First-principles data

formula & space group & system & theory & remark & surface energy [J/m2] & expt. \\
\hline
AuTlI$_{6}$ & C2/m, #12 & (110)-oriented surface, 12.9 Å thick layer & vdW-DF2 & doubtful: it includes the strain energy of another functional's geometry & 0.14 & - \\
Co3Ni2Si5 & P4/mmm & (110) surface, 7.9 Å film & HISS & doubtful: it includes the strain energy of another functional's geometry & 0.86 & - \\
ZnPdYb & Pnma, #62 & (001)-oriented surface, 15.6 Å thick layer & PBEsol & - & 1.29 & - \\
orthorhombic perovskite yttrium scandate & - & (001)-oriented surface, 10.8 Å thick layer & HSE06 & - & 1.46 & - \\
Ti$_{3}$ZrN$_{4}$ & I4/mmm, #139 & (100)-oriented surface, 4.3 Å thick layer & r²SCAN & - & 1.47 & - \\
double perovskite MoYBa$_{2}$O$_{6}$ & - & (110)-oriented surface, 5.9 Å thick layer & LDA & doubtful: it includes the strain energy of another functional's geometry & 1.48 & - \\
Y$_{2}$MgTe$_{4}$ & C2/m, #12 & (010)-oriented surface, 4.3 Å thick layer & LDA & doubtful: it includes the strain energy of another functional's geometry & 0.50 & - \\
NiRuSi & Pnma, #62 & (001)-oriented surface, 10.4 Å thick layer & LDA & doubtful: it includes the strain energy of another functional's geometry & 2.99 & - \\
Ni$_{6}$Pt & R$\bar{3}$m, #166 & (11$\bar{2}$0)-oriented surface, 6.4 Å thick layer & EAM (force field) & - & 2.16 & - \\
Y3Rh2PdIn3 & P-62m & (10-10) surface, 12.9 Å film & rev-vdW-DF2 & doubtful: it includes the strain energy of another functional's geometry & 1.43 & - \\
PtCo$_{2}$Fe$_{3}$ & P$\bar{3}$m1, #164 & (10$\bar{1}$0)-oriented surface, 3.5 Å thick layer & SevenNet-l3i5 (machine-learned potential) & - & 2.01 & - \\
YPdAl & Pnma & (001) surface, 3.8 Å film & r²SCAN+D3(BJ)-ATM & - & 1.48 & - \\
rhodium diarsenide & P2$_{1}$/c, #14 & (001)-oriented surface, 11.2 Å thick layer & MS2 & doubtful: it includes the strain energy of another functional's geometry & 1.26 & - \\
In$_{2}$TaTi$_{3}$ & P$\bar{3}$m1, #164 & (10$\bar{1}$0)-oriented surface, 12.1 Å thick layer & r²SCAN+SOC & - & 1.95 & - \\
SnGaBa$_{2}$As & P2$_{1}$/m, #11 & (010)-oriented surface, 9.2 Å thick layer & WC & doubtful: it includes the strain energy of another functional's geometry & 0.73 & - \\
MgSc2Ge2 & P4/mbm & (101) surface, 12.0 Å film & r²SCAN & - & 1.59 & - \\
Ti2Mo & I4/mmm & (001) surface, 9.4 Å film & LDA & doubtful: it includes the strain energy of another functional's geometry & 1.68 & - \\
Ba$_{5}$Se$_{4}$Te & Immm, #71 & (100)-oriented surface, 4.7 Å thick layer & r²SCAN & - & 0.50 & - \\
Hg$_{2}$SeTe & Pmn2$_{1}$, #31 & (110)-oriented surface, 12.0 Å thick layer & mBEEF & doubtful: it includes the strain energy of another functional's geometry & 0.16 & - \\
SrMg2Pt & Cmcm & (001) surface, 8.1 Å film & r²SCAN+SOC & doubtful: it includes the strain energy of another functional's geometry & 0.76 & - \\
Ni$_{4}$Fe$_{5}$Mn & P4mm, #99 & (110)-oriented surface, 3.4 Å thick layer & MEAM (force field) & - & 2.06 & - \\
Ag$_{3}$PdLa$_{4}$ & P4/mmm, #123 & (110)-oriented surface, 10.6 Å thick layer & HSE06 & doubtful: it includes the strain energy of another functional's geometry & 0.75 & - \\
Sr2SnO4 & Cmce & (110) surface, 5.2 Å film & rigid-ion Morse (force field) & - & 1.34 & - \\
strontium orthovanadate & C2, #5 & (100)-oriented surface, 4.4 Å thick layer & r²SCAN & doubtful: it includes the strain energy of another functional's geometry & 0.89 & - \\
Cu$_{4}$YP$_{2}$ & P4$_{2}$/mnm, #136 & (001)-oriented surface, 9.4 Å thick layer & r²SCAN+SOC & doubtful: it includes the strain energy of another functional's geometry & 1.34 & - \\
In$_{2}$ZnGeN$_{4}$ & I$\bar{4}$2m, #121 & (100)-oriented surface, 7.1 Å thick layer & r²SCAN & - & 2.59 & - \\
aluminum oxide & P2$_{1}$/c, #14 & (010)-oriented surface, 12.0 Å thick layer & WC & doubtful: it includes the strain energy of another functional's geometry & 1.61 & Al2O3 (phase not stated): mean surface energy = 0.905 J/m² (face) \\
Ag6Al & R-3 & (0001) surface, 7.0 Å film & r²SCAN+SOC & doubtful: it includes the strain energy of another functional's geometry & 0.94 & - \\
Ag$_{2}$Au$_{5}$Pd$_{2}$ & C2/m, #12 & (100)-oriented surface, 8.5 Å thick layer & SCAN+rVV10 & doubtful: it includes the strain energy of another functional's geometry & 1.62 & - \\
MgYPd & Pnma & (001) surface, 4.3 Å film & HSE06 & doubtful: it includes the strain energy of another functional's geometry & 0.97 & - \\
NiMoO4 & Cmcm & (110) surface, 4.7 Å film & PBEsol & - & 0.52 & - \\
AuCuLaGe$_{2}$ & I$\bar{4}$m2, #119 & (100)-oriented surface, 4.3 Å thick layer & PBEsol & - & 1.24 & - \\